{"compound": "ordered TiPtNiIn₀.₅Al₀.₅", "space_group": "P4̄m2", "system": "-0.5% uniaxial strain along [001]", "method": "r2SCAN+rVV10", "volume [Å³/atom]": 15}
{"compound": "ordered Hg₀.₇₅Zn₀.₂₅Te", "space_group": "I4̄2m", "method": "LDA", "volume [Å³/atom]": 32}
{"compound": "ordered Ge₀.₇₅Si₀.₂₅", "space_group": "P4̄m2", "system": "at 8 GPa", "method": "Tersoff (force field)", "volume [Å³/atom]": 20}
{"compound": "AlZn₂NO₂", "space_group": "Cmc2₁", "method": "PBE0", "volume [Å³/atom]": 11}